First-principles data

compound, case, functional, remark, result
α-cristobalite SiO₂(101) slab with single (Q3) silanols at a coverage of 4.9 nm⁻², "surface O atom (bonded to Si, and to Mo of the adsorbate; 0.4 Å below the adsorbate-free surface's top heavy atom) beside the adsorbed product of the step O-MoCl4* + AlHMe2 → O-MoHCl3* + AlMe2Cl (earlier: MoCl5 binds at O-H and loses Cl as HCl), at a coverage of 0.61/nm²", r2SCAN on r2SCAN+rVV10 geometries, the product may have lower forms, "ground-state Bader charge of O -1.24 e; Bader charge on core-ionised O, counting the hole's positive charge -0.78 e"
"hydroxylated α-Al2O3(0001), with 15.3 bridging OH per nm²", "surface O atom (bonded to H and 2 Al, and to Al of the adsorbate; level with the adsorbate-free surface's top heavy atom; one of 2 alike) beside the adsorbed product of the step O-AlCl2* + H2O → O-AlCl(OH)* + HCl (earlier: AlCl3 monomer binds at O-H and loses Cl as HCl), coverage 0.73 per nm²", r2SCAN on r2SCAN+rVV10 geometries, the product may have lower forms, "ground-state Bader charge of O -1.52 e; Bader charge on core-ionised O, counting the hole's positive charge -0.95 e; range (max − min) of O 1s shifts over like atoms in the initial-state approximation 0.22 eV"
monoclinic HfO₂, "vacancy–carbon defect pair (V_O–C_O), charge state -2, at the O site coordinated by 4 Hf at 2.14–2.25 Å", DFT-r2SCAN, -, "Bader charge on a single O atom at 2.9 Å from the defect centre, the higher of 2 distinct values there -1.29 e; average Bader charge of 2 O atoms 3.0 Å from the defect center -1.36 e; net atomic charge from Bader analysis for one O atom 3.1 Å from the center of the defect -1.35 e; Bader charge of one Hf atom 3.2 Å from the defect center (lower value of the 2 types at that distance) 2.41 e; Bader charge on a single Hf atom at 3.2 Å from the defect centre, the higher of 2 distinct values there 2.52 e; net atomic charge from Bader analysis for one O atom 3.3 Å from the center of the defect -1.31 e"